Relaxed structures from a DFT study of the reaction O-H* + TiF4 → O-TiF3* + HF (first ligand exchange) on hydroxylated monoclinic HfO2(-111), with 2.3 terminal OH and 2.3 bridging OH per nm²

They can include metastable forms, forms that only their symmetry keeps from distorting, and reference structures, such as a clean host or a free molecule. Many lattices were held, and may come from another functional. Learned potentials proposed many of the starting structures, and made any amorphous part.

A slab (3 F, 11 H, 36 Hf, 78 O and 1 Ti atoms), relaxed in r2SCAN+rVV10 with the first 45 atoms held:
129
Lattice="11.8704 0 0 -4.9449 11.0328 0 0 0 25" pbc="T T F"
H 5.751 0.775 6.004
H 0.148 4.439 6
H 6.411 8.122 6.001
O 6.536 0.742 6.556
O 0.933 4.409 6.553
O 7.196 8.091 6.554
H 7.313 2.317 6.789
H 1.708 5.995 6.787
H -3.897 9.674 6.787
O 7.827 3.063 7.194
O 2.221 6.74 7.193
O -3.384 10.418 7.194
O 10.59 0.437 7.717
O 4.985 4.115 7.717
O -0.62 7.793 7.717
O 4.18 0.523 7.891
O -1.425 4.201 7.891
O 4.84 7.878 7.891
O 1.743 1.992 8.309
Hf 9.5 2.307 8.263
O 8.008 5.67 8.308
Hf 3.895 5.984 8.263
O 2.403 9.348 8.307
Hf -1.71 9.662 8.263
Hf 6.26 0.164 8.485
O 8.253 0.694 8.528
Hf 3.756 2.563 8.468
Hf 0.655 3.841 8.484
O 2.648 4.372 8.528
Hf -1.849 6.241 8.467
Hf 6.92 7.519 8.484
O -2.957 8.05 8.527
Hf 4.416 9.918 8.467
Hf 0.508 0.409 8.787
Hf 6.774 4.087 8.787
Hf 1.168 7.764 8.787
O 5.817 2.115 9.188
O 0.213 5.793 9.187
O 6.478 9.47 9.187
O -0.555 2.245 9.378
O 5.71 5.923 9.378
O 0.105 9.6 9.378
O 8.502 3.201 9.729
O 2.897 6.879 9.728
O -2.708 10.556 9.728
O 3.699 2.772 10.431
O -1.91 6.449 10.436
O 4.367 10.124 10.436
O 6.608 0.147 10.784
O 1.006 3.825 10.781
O 7.283 7.515 10.798
O 0.212 0.29 10.945
O 6.473 3.981 10.937
O 0.862 7.661 10.942
Hf 5.491 1.982 11.289
Hf -0.117 5.658 11.297
Hf 6.151 9.333 11.292
Hf -0.267 2.277 11.536
Hf 5.997 5.965 11.541
O 4.218 0.416 11.605
O -1.381 4.08 11.604
O 4.883 7.773 11.596
Hf 0.388 9.64 11.576
O 9.628 1.67 11.67
Hf 8.512 3.483 11.748
O 4.024 5.372 11.682
Hf 2.899 7.181 11.75
O -1.593 9.035 11.7
Hf -2.688 10.852 11.75
Hf 8.355 0.115 11.982
Hf 2.752 3.812 11.976
Hf -2.831 7.45 12.008
O 1.778 1.797 12.345
O 2.424 9.162 12.349
O 8.035 5.466 12.357
O 7.231 1.941 12.491
O 1.63 5.64 12.487
O -3.974 9.303 12.547
O 4.546 3.018 12.828
O -1.074 6.638 12.85
O 5.209 10.335 12.857
O -0.276 2.524 13.567
O 6.008 6.273 13.57
O 0.374 9.925 13.602
O 8.804 3.48 13.889
O 3.203 7.221 13.91
O -2.391 10.896 13.943
O 2.408 3.689 14.065
O -3.162 7.328 14.134
O 3.096 11.026 14.08
Hf 1.481 1.701 14.485
Hf 7.735 5.341 14.487
Hf 2.103 9.05 14.495
O 5.606 1.429 14.745
Hf -3.642 9.313 14.729
Hf 7.598 1.928 14.803
Hf 4.495 3.265 14.786
O -0.002 5.038 14.761
Hf 2.002 5.627 14.808
O 6.28 8.764 14.841
Hf 5.141 10.573 14.819
Hf -1.098 6.792 14.863
O 0.891 7.443 14.939
O 0.246 0.101 14.98
Hf -1.272 3.435 15.031
O 6.518 3.781 14.975
Hf 4.99 7.154 15.038
Hf -0.589 10.943 15.118
O 4.081 5.258 15.333
O 9.675 1.56 15.42
O -1.508 8.917 15.355
O 3.266 1.76 15.509
O 9.501 5.226 15.531
O 3.923 9.02 15.553
O 0.434 2.702 16.097
O 6.674 6.354 16.1
O 1.119 10.066 16.081
H 0.97 3.395 16.532
H 1.625 10.785 16.541
H 7.192 7.008 16.597
O 7.317 1.36 16.729
O 1.825 5.288 16.772
O -3.604 8.842 16.81
F -1.184 7.099 17.051
F -1.368 10.68 17.113
H 8.082 1.353 17.312
H 1.081 5.613 17.289
Ti -1.939 8.85 17.283
F -1.743 8.813 19.052

A slab (3 F, 11 H, 36 Hf, 78 O and 1 Ti atoms), relaxed in r2SCAN+rVV10 with the first 45 atoms held:
129
Lattice="11.8704 0 0 -4.9449 11.0328 0 0 0 25" pbc="T T F"
H 5.751 0.775 6.004
H 0.148 4.439 6
H 6.411 8.122 6.001
O 6.536 0.742 6.556
O 0.933 4.409 6.553
O 7.196 8.091 6.554
H 7.313 2.317 6.789
H 1.708 5.995 6.787
H -3.897 9.674 6.787
O 7.827 3.063 7.194
O 2.221 6.74 7.193
O -3.384 10.418 7.194
O 10.59 0.437 7.717
O 4.985 4.115 7.717
O -0.62 7.793 7.717
O 4.18 0.523 7.891
O -1.425 4.201 7.891
O 4.84 7.878 7.891
O 1.743 1.992 8.309
Hf 9.5 2.307 8.263
O 8.008 5.67 8.308
Hf 3.895 5.984 8.263
O 2.403 9.348 8.307
Hf -1.71 9.662 8.263
Hf 6.26 0.164 8.485
O 8.253 0.694 8.528
Hf 3.756 2.563 8.468
Hf 0.655 3.841 8.484
O 2.648 4.372 8.528
Hf -1.849 6.241 8.467
Hf 6.92 7.519 8.484
O -2.957 8.05 8.527
Hf 4.416 9.918 8.467
Hf 0.508 0.409 8.787
Hf 6.774 4.087 8.787
Hf 1.168 7.764 8.787
O 5.817 2.115 9.188
O 0.213 5.793 9.187
O 6.478 9.47 9.187
O -0.555 2.245 9.378
O 5.71 5.923 9.378
O 0.105 9.6 9.378
O 8.502 3.201 9.729
O 2.897 6.879 9.728
O -2.708 10.556 9.728
O 3.699 2.765 10.429
O -1.909 6.452 10.438
O 4.365 10.121 10.436
O 6.608 0.144 10.784
O 1.003 3.828 10.779
O 7.284 7.515 10.801
O 0.211 0.289 10.944
O 6.474 3.981 10.936
O 0.862 7.661 10.942
Hf 5.493 1.98 11.288
Hf -0.122 5.661 11.301
Hf 6.153 9.333 11.292
Hf -0.268 2.278 11.536
Hf 5.999 5.964 11.539
O 4.22 0.416 11.612
O -1.383 4.083 11.604
O 4.885 7.772 11.601
Hf 0.387 9.638 11.577
O 9.627 1.67 11.67
Hf 8.512 3.484 11.749
O 4.023 5.372 11.674
Hf 2.9 7.181 11.748
O -1.594 9.038 11.699
Hf -2.689 10.855 11.751
Hf 8.355 0.113 11.982
Hf 2.754 3.81 11.964
Hf -2.828 7.452 12.015
O 1.775 1.799 12.342
O 8.034 5.469 12.361
O 2.423 9.159 12.352
O 7.231 1.939 12.49
O 1.63 5.64 12.489
O -3.974 9.304 12.546
O 4.554 3.025 12.822
O -1.071 6.648 12.86
O 5.207 10.336 12.855
O -0.281 2.526 13.562
O 5.995 6.252 13.573
O 0.37 9.913 13.605
O 8.795 3.479 13.89
O 3.201 7.208 13.908
O -2.394 10.902 13.946
O 2.423 3.694 14.043
O -3.165 7.328 14.142
O 3.091 11.023 14.08
Hf 1.471 1.711 14.492
Hf 7.736 5.339 14.49
Hf 2.098 9.045 14.499
O 5.599 1.435 14.736
O -0.004 5.037 14.74
Hf -3.643 9.319 14.73
Hf 7.594 1.927 14.8
Hf 4.494 3.269 14.779
Hf 1.987 5.612 14.791
O 6.278 8.763 14.834
Hf 5.137 10.573 14.816
Hf -1.099 6.788 14.885
O 0.24 0.102 14.974
Hf -1.27 3.429 15.039
O 6.512 3.784 14.984
Hf 4.989 7.156 15.032
O 0.901 7.432 14.982
Hf -0.593 10.947 15.116
O 9.665 1.554 15.416
O 4.062 5.277 15.397
O -1.511 8.925 15.359
O 3.266 1.774 15.506
O 9.503 5.22 15.531
O 3.919 9.015 15.552
O 0.425 2.705 16.082
O 6.672 6.358 16.103
O 1.121 10.074 16.077
H 0.939 3.462 16.485
H 1.624 10.795 16.536
H 7.192 7.02 16.587
O 7.306 1.369 16.73
O 1.713 4.972 16.699
O -3.62 8.875 16.81
F -1.262 7.108 17.056
F -1.364 10.698 17.105
H 8.074 1.352 17.307
H 2.48 4.941 17.278
Ti -1.954 8.867 17.286
F -1.748 8.869 19.053
